DFT results

Task: estimate the r²SCAN shifted to the HSE06 gap with spin–orbit coupling result for CsKPtBi2 [Pmma].
Answer: refractive index n (λ → ∞) 3.75, high-frequency dielectric constant 14.1, n(589 nm) 2.89, birefringence in the long-wavelength limit 1.295, Δn at 589 nm 0.610 and photon energy hν at the 1 per micron onset of direct absorption 0.61 eV

Task: estimate the r²SCAN+U shifted to the HSE06 gap result for rhombohedral CaNiF6 [R-3].
Answer: refractive index n (λ → ∞) 1.67, high-frequency dielectric constant 2.80, n(589 nm) 1.72, birefringence in the long-wavelength limit 0.014, Δn at 589 nm 0.017 and Abbe number Vd 21

Q: What does r²SCAN shifted to the HSE06 gap with spin–orbit coupling give for hexagonal YTa3Se6 [P6_322]?
A: The refractive index n (λ → ∞) is 3.48, the high-frequency dielectric constant is 12.1, the n(589 nm) is 4.16, the birefringence in the long-wavelength limit is 0.399, the Δn at 589 nm is 1.033 and the photon energy hν at the 1 per micron onset of direct absorption is 1.33 eV.

Q: What does r²SCAN shifted to the HSE06 gap with spin–orbit coupling give for monoclinic AgBiP2O7 [P2_1/c]?
A: The refractive index n (λ → ∞) is 1.85, the high-frequency dielectric constant is 3.42, the n(589 nm) is 1.89, the birefringence in the long-wavelength limit is 0.022, the Δn at 589 nm is 0.024 and the Abbe number Vd is 33.

Task: estimate the r²SCAN+rVV10 shifted to the HSE06 gap result for RbAgTe [Pmma].
Answer: refractive index n (λ → ∞) 2.34, high-frequency dielectric constant 5.49, n(589 nm) 2.62, birefringence in the long-wavelength limit 0.492, Δn at 589 nm 0.771 and photon energy hν at the 1 per micron onset of direct absorption 2.58 eV

Q: What does r²SCAN+rVV10 shifted to the HSE06 gap give for GaTeCl [Pnnm]?
A: The refractive index n (λ → ∞) is 2.43, the high-frequency dielectric constant is 5.88, the n(589 nm) is 2.60, the birefringence in the long-wavelength limit is 0.264, the Δn at 589 nm is 0.381 and the Abbe number Vd is 10.

Q: What does r²SCAN shifted to the HSE06 gap give for orthorhombic SrCaPdO3 [Imm2]?
A: The refractive index n (λ → ∞) is 2.17, the high-frequency dielectric constant is 4.73, the n(589 nm) is 2.28, the birefringence in the long-wavelength limit is 0.226, the Δn at 589 nm is 0.304 and the photon energy hν at the 1 per micron onset of direct absorption is 2.95 eV.

Q: What does r²SCAN shifted to the HSE06 gap give for Li5USe5 [C2/m]?
A: The refractive index n (λ → ∞) is 2.46, the high-frequency dielectric constant is 6.07, the n(589 nm) is 3.39, the birefringence in the long-wavelength limit is 0.059, the Δn at 589 nm is 0.783 and the photon energy hν at the 1 per micron onset of direct absorption is 2.01 eV.